Mg<sub>3</sub>Ru<sub>3</sub>Ga<sub>2</sub>B (P31m), substitutional Pb on the Mg site, substituted fraction x = 1/9; optB88-vdW; density of states within about 0.4 eV of the Fermi level 0.425 states/eV per atom
La<sub>4</sub>PtPd<sub>3</sub> (Pmm2), neutral La vacancy (next to 3 Pd and 4 Pt), periodic cell with 32 atoms; r²SCAN+D3(BJ)-ATM+SOC; density of states within about 0.4 eV of the Fermi level 0.704 states/eV per atom
HfZr<sub>3</sub>P<sub>4</sub> (Pm-3m), substitutional Sb on the P site (next to 2 Hf and 4 Zr), substituted fraction x = 1/16; LDA; density of states within about 0.4 eV of the Fermi level 0.460 states/eV per atom
Pd<sub>2</sub>Ni<sub>3</sub>GeSi<sub>3</sub> (Amm2), neutral antisite Si on the Pd sublattice, periodic cell with 36 atoms; PBEsol; density of states within about 0.4 eV of the Fermi level 0.384 states/eV per atom
Ta3Sn (P4/mmm), neutral Ta-on-Sn antisite, 32-atom cell; r²SCAN+SOC; density of states within about 0.4 eV of the Fermi level 0.647 states/eV per atom
Ta<sub>4</sub>InPbC<sub>2</sub> (Amm2); PBEsol; density of states within about 0.4 eV of the Fermi level 0.442 states/eV per atom
Mg<sub>5</sub>Zn (R32), neutral antisite Mg on the Zn sublattice, periodic cell with 48 atoms; HSE03 (remark: doubtful); density of states within about 0.4 eV of the Fermi level 0.299 states/eV per atom
Co<sub>5</sub>Pt<sub>3</sub>Ni<sub>6</sub> (P3m1), substitutional Zn on the Ni site (site 1 of 6), x_Zn = 16.7%; r²SCAN; density of states within about 0.4 eV of the Fermi level 0.883 states/eV per atom; spin polarisation near the Fermi level -64.38 %; net spin moment of the cell 13.5 μB; largest spin moment on one atom 2.033 μB
TaW<sub>3</sub>Mo<sub>4</sub> (Pmmm), substitutional Re on the Mo site (next to 8 W), substituted fraction x = 1/16; r²SCAN; density of states within about 0.4 eV of the Fermi level 0.441 states/eV per atom
Mg<sub>3</sub>Sc<sub>3</sub>CuGe<sub>2</sub> (P31m); PBEsol; density of states within about 0.4 eV of the Fermi level 0.478 states/eV per atom
Ca<sub>2</sub>Au<sub>4</sub>AgAl<sub>3</sub> (C222); r²SCAN+rVV10; density of states within about 0.4 eV of the Fermi level 0.386 states/eV per atom
RuNiGe4 (Fmmm); PBEsol; density of states within about 0.4 eV of the Fermi level 0.412 states/eV per atom
Mn<sub>2</sub>FeCo (Cm); HSE06; density of states within about 0.4 eV of the Fermi level 0.845 states/eV per atom
BaCu<sub>2</sub>In (R-3m), neutral Ba vacancy, periodic cell with 32 atoms; PBEsol; density of states within about 0.4 eV of the Fermi level 0.547 states/eV per atom
Zr<sub>2</sub>MoCu (Fm-3m), neutral interstitial H atom, periodic cell with 32 atoms; r²SCAN; density of states within about 0.4 eV of the Fermi level 0.681 states/eV per atom
YAu<sub>8</sub>Al<sub>2</sub> (C2/m); r²SCAN+D3(BJ)-ATM; density of states within about 0.4 eV of the Fermi level 0.279 states/eV per atom
Sr2AuCu3Sn4 (P-4m2); optPBE-vdW; density of states within about 0.4 eV of the Fermi level 0.427 states/eV per atom
Fe2Ni9Zn (P4/mmm), neutral Ni vacancy (site 1 of 4), 48-atom cell; PBEsol; density of states within about 0.4 eV of the Fermi level 0.859 states/eV per atom; spin polarisation near the Fermi level -43.77 %; net spin moment of the cell 40.21 μB; largest spin moment on one atom 2.778 μB
Sc<sub>8</sub>CN<sub>3</sub>S<sub>3</sub> (R-3m), neutral antisite C on the N sublattice, periodic cell with 60 atoms; AM05; density of states within about 0.4 eV of the Fermi level 0.362 states/eV per atom
Ni<sub>3</sub>Ga<sub>7</sub> (Im-3m), substitutional Pt on the Ni site, substituted fraction x = 1/12; HSE12s; density of states within about 0.4 eV of the Fermi level 0.189 states/eV per atom
Zr2Ni2Au (P4/mbm); HSE06; density of states within about 0.4 eV of the Fermi level 0.457 states/eV per atom
SrCa2Nb3O9 (P-3m1); PBEsol; density of states within about 0.4 eV of the Fermi level 0.236 states/eV per atom
Zr<sub>3</sub>InC (Cmcm), substitutional Sn on the In site, substituted fraction x = 1/6; HSE06; density of states within about 0.4 eV of the Fermi level 0.461 states/eV per atom
Ti2InN (P63/mmc), Na substituting for In, 1 in 8; rev-vdW-DF2; density of states within about 0.4 eV of the Fermi level 0.571 states/eV per atom
Mn<sub>2</sub>Ir<sub>9</sub>Rh (P4/mmm), substitutional Au on the Rh site, substituted fraction x = 1/4; PBEsol; density of states within about 0.4 eV of the Fermi level 0.971 states/eV per atom; spin polarisation near the Fermi level 16.88 %; net spin moment of the cell 11.22 μB; largest spin moment on one atom 2.104 μB
MnPd<sub>9</sub>Ni<sub>2</sub> (P4/mmm), neutral antisite Mn on the Ni sublattice, periodic cell with 48 atoms; r²SCAN; density of states within about 0.4 eV of the Fermi level 0.956 states/eV per atom; spin polarisation near the Fermi level -45.12 %; net spin moment of the cell 39.19 μB; largest spin moment on one atom 4.236 μB
SrLaCoH<sub>6</sub> (F-43m), neutral La vacancy, periodic cell with 36 atoms; HSEsol; density of states within about 0.4 eV of the Fermi level 0.090 states/eV per atom; spin polarisation near the Fermi level 99.94 %; largest spin moment on one atom 0.939 μB
Ag<sub>2</sub>CuSiS<sub>4</sub> (I-4), substitutional Sb on the Cu site, substituted fraction x = 1/4; r²SCAN; density of states within about 0.4 eV of the Fermi level 0.464 states/eV per atom
MoIrCo3Ni3 (P-4m2); rVV10; density of states within about 0.4 eV of the Fermi level 1.371 states/eV per atom; spin polarisation near the Fermi level -15.11 %; largest spin moment on one atom 1.014 μB
RuPd<sub>7</sub> (Fm-3m), neutral Pd vacancy (next to 12 Pd), periodic cell with 32 atoms; LDA; density of states within about 0.4 eV of the Fermi level 1.621 states/eV per atom
merenskyite (palladium ditelluride), substitutional Be on the Pd site, substituted fraction x = 1/9; PBEsol; density of states within about 0.4 eV of the Fermi level 0.440 states/eV per atom
ScTaCr<sub>4</sub> (F-43m); vdW-DF2; density of states within about 0.4 eV of the Fermi level 0.718 states/eV per atom